Calculated properties

free pair of neutral sulfur and vanadium atoms, lowest electronic state found, relative to the separate atoms by scalar-relativistic LDA (remark: not checked against measurements) -> pair interaction energy at an interatomic distance of 1.8 Å -5.166 eV
free pair of neutral aluminum and chlorine atoms, lowest electronic state found, spin-unrestricted by scalar-relativistic ωB97M-V (remark: unlike r2SCAN's) -> twice the total spin projection (2S_z) at 0.6 Å 0.00